DFT results

[r²SCAN] SrPd₂Ge₂ (strontium palladium germanide) in I4/mmm, #139: Ge NQCC (absolute value) = 30.3 MHz, highest pure quadrupole resonance frequency of germanium = 5.06 MHz